PBE predicts that Ba2SnPbO6 in Fm-3m (+2% biaxial strain in the (001) plane, other dimensions held) has a strain-induced change in total energy of 9.424 meV/atom and a mean in-plane stress σ∥ (positive = tensile) of 4.957 GPa.
EAM (force field) gives Fe1 Ni3 Pt1 in I4mm (+1% isotropic strain within the (001) plane) a strain-induced change in total energy of 0.119 meV/atom and a mean in-plane stress σ∥ (positive = tensile) of 0.131 GPa.
PET-OMAD-S (machine-learned potential) gives lanthanum oxyselenide in P-3m1 (+0.5% isotropic strain within the (10-10) plane) a strain-induced change in total energy of 0.346 meV/atom and a mean in-plane stress σ∥ (positive = tensile) of 0.592 GPa.
PBEsol predicts that Cd1 S3 Sn1 in R32 (+3% shear deformation between [0001] and [11-20]) has a strain-induced change in total energy of 1.130 meV/atom and a shearing stress (τ) of 0.543 GPa.
MACE-MPA-0 (machine-learned potential) predicts that O8 Ti1 Zr3 in I-42m (+0.75% isotropic strain within the (001) plane) has a strain-induced change in total energy of 1.825 meV/atom and a mean in-plane stress σ∥ (positive = tensile) of 3.357 GPa.
PET-OMAD-S (machine-learned potential) predicts that Al3 In3 N5 P1 in P3m1 (+1.6% isotropic strain within the (0001) plane) has a strain-induced change in total energy of 3.613 meV/atom and a mean in-plane stress σ∥ (positive = tensile) of 2.678 GPa.
PET-OMat-S (machine-learned potential) predicts that BaSr2Ti3O9 in P4/mmm (+1.6% biaxial strain in the (001) plane) has a strain-induced change in total energy of 6.297 meV/atom and a mean in-plane stress σ∥ (positive = tensile) of 4.864 GPa.
WC predicts that AlBN2 in P3m1 (-3.6% biaxial strain in the (0001) plane, other dimensions held) has a strain-induced change in total energy of 43.45 meV/atom and a mean in-plane stress σ∥ (positive = tensile) of -25.25 GPa.
PBEsol gives a 2D slab of Sn1 Te4 Zr1 (biaxially strained in plane by +3.2%) a strain-induced change in total energy of 16.05 meV/atom and an average in-plane stress (tensile positive) of 1.598 N/m.
PET-OMAD-S (machine-learned potential) gives Mn1 Ta1 Zr1 in Imma (-3% isotropic strain within the (010) plane) a strain-induced change in total energy of 27.26 meV/atom and a mean in-plane stress σ∥ (positive = tensile) of -9.505 GPa.
EAM (force field) predicts that Co7 Fe1 in P4/mmm (+2.25% shear deformation between [110] and [001]) has a strain-induced change in total energy of 1.730 meV/atom and a shearing stress (τ) of 2.233 GPa.
PBEsol predicts that Co4SiGe3 in R3 (+3% biaxial strain in the (0001) plane) has a strain-induced change in total energy of 23.05 meV/atom and a mean in-plane stress σ∥ (positive = tensile) of 10.09 GPa.